crystal & system & method & remark & ΔE$_B$(O 1s, initial state) with respect to the pristine-film O average [eV] & O 1s binding energy shift without final-state effects, relative to the same atom in the absence of the defect [eV] \\
\hline
glassy InGaZnO$_4$ & O atom (bonded to 3 In and 1 Ga; 3.75 Å from the defect) at interstitial H (charge -1; as a hydroxyl; nearest metals Zn at 2.4 Å, Ga at 2.4 Å, Zn at 2.7 Å, In at 3.1 Å and In at 3.3 Å) & DFT-r2SCAN & not checked against measurements; a learned potential made the glass; metals trap two of the electrons, and in HSE06 such forms are almost never as stable as charge +1; includes a lasting rearrangement of the glass; without the cell's charged background, about 0.2 eV higher per unit of positive charge; with the core hole its sign may differ & -0.30 & 0.26 \\